DFT results

According to r²SCAN, NbIrB$_3$ [Cmcm] has a net spin moment of 0.00 Bohr magnetons per atom.
At the r²SCAN+rVV10 level, MgTi$_4$Co$_5$ [P4/mmm] (remark: the magnetic order is undecided) shows a net spin moment of 0.32 Bohr magnetons per atom.
At the r²SCAN level, Sb$_3$AsTe$_6$ [P2$_1$/m] shows a net spin moment of 0.00 Bohr magnetons per atom.
At the r²SCAN level, Ca23Hf4GeO32 [Cm] shows a net spin moment of 0.00 Bohr magnetons per atom.
At the r²SCAN level, YIn$_2$ [I4$_1$/amd] shows a net spin moment of 0.00 Bohr magnetons per atom.
According to HSEsol, BiIn$_{24}$Al$_7$N$_{32}$ [P1] has a net spin moment of 0.00 Bohr magnetons per atom.
At the r²SCAN+U level, Ni$_9$O$_{10}$ [P$\bar{1}$] (remark: the magnetic order is undecided) shows a net spin moment of 0.00 Bohr magnetons per atom.
According to r²SCAN, SrNiP [P$\bar{6}$m2] has a net spin moment of 0.00 Bohr magnetons per atom.
According to r²SCAN, LaAgF$_4$ [P4/mmm] has a net spin moment of 0.00 Bohr magnetons per atom.
At the r²SCAN level, Y$_2$NiIn$_2$Sn$_4$ [Cmmm] shows a net spin moment of 0.00 Bohr magnetons per atom.
At the r²SCAN level, Ta$_4$W$_3$ [I4/mmm] shows a net spin moment of 0.00 Bohr magnetons per atom.
At the r²SCAN level, GdPdZn [P-62m] (remark: the magnetic order is undecided) shows a net spin moment of 0.00 Bohr magnetons per atom.